regular As–As bond with a single additional S atom, near the Al₂O₃/As-terminated In₀.₅Ga₀.₅As(001) interface, at a depth of 1.2 Å in In₀.₅Ga₀.₅As, measured from interface 1 between its upper As-terminated (001) face and Al₂O₃ by HSE06 (remark: one site in one model; one charge is only metastable; the passivant doesn't stay bonded at the defect; includes a wider rearrangement of the stack; this method missed its lab check) → E(+2/+1) − EV, with EV of In₀.₅Ga₀.₅As -0.27 eV, E(0/-1) − EV, with EV of In₀.₅Ga₀.₅As 1.05 eV, E(0/-2) − EV, with EV of In₀.₅Ga₀.₅As 0.86 eV